[HLE17] Na3Ba3As2Bi, slab model of the (10-10) surface, ≈7-Å-thick layer, indices in the ordered crystal's lattice basis: ionization energy = 2.65 eV
[HISS] Zn4HgSeTe4 (R3m), (11-20)-oriented surface, t_film = 4.3 Å: ionization energy = 6.17 eV
[HSE06] CoAlF6 (R-3), (10-10) surface, 4.3 Å film (remark: doubtful: the cells may differ in a second way, such as a distortion that only some of them made, so their differences needn't come from the stated change): ionization energy = 11.24 eV
[rSCAN] AlGa2InSe6 (C2/c), (110)-oriented surface, t_film = 8.4 Å: ionization energy = 6.05 eV
[HSE06] Ga2AlN2P (Imm2), (100) surface, 6.8 Å film: ionization energy = 6.10 eV
[HSE06] germanium(II) sulfide (GeS), neutral vacant S site in a sheet, 32-atom simulation cell (remark: doubtful): ionization energy = 6.19 eV
[r²SCAN] SnLiRbCl6 (P312), (11-20)-oriented surface, t_film = 6.5 Å: ionization energy = 7.77 eV
[PBEsol] GaAl4P2As3 (Imm2), (100) surface, 5.9 Å film: ionization energy = 5.37 eV
[HSE06] PbRa2TeO6 (Fm-3m), (110)-oriented surface, t_film = 9.2 Å: ionization energy = 5.26 eV
[HISS] germanium diarsenide (GeAs2), neutral vacant As site (site 4 of 4) in a sheet, 48-atom simulation cell: ionization energy = 5.77 eV
[MS0] SiO2 (P21/c), (001) surface, 12.3 Å film: ionization energy = 8.58 eV; vs observed: SiO2 (amorphous): ionisation energy = 9.4 eV
[LDA] PdGeS3 (Cmc21), two-dimensional structure, 1 ML: ionization energy = 5.74 eV